First-principles data

1. AlAg2 (space group C2/c), (001) face, 4.6 Å film: r²SCAN average distance from each atom to its closest neighbor 2.780 Å, slab thickness between the outermost nuclei 2.483 Å, min. internuclear distance 2.775 Å
2. TeSe (space group P2_12_12_1), (001) face, 11.0 Å film: GGA-PBEsol average distance from each atom to its closest neighbor 2.547 Å, slab thickness between the outermost nuclei 11.04 Å, min. internuclear distance 2.482 Å
3. InNiY (space group P-62m), (10-10) face, 12.7 Å film: r²SCAN average distance from each atom to its closest neighbor 2.731 Å, slab thickness between the outermost nuclei 11.20 Å, min. internuclear distance 2.646 Å
4. IrO2 (space group P42/mnm), (101) surface, 10.3 Å film: r²SCAN average distance from each atom to its closest neighbor 1.933 Å, slab thickness between the outermost nuclei 9.224 Å, min. internuclear distance 1.875 Å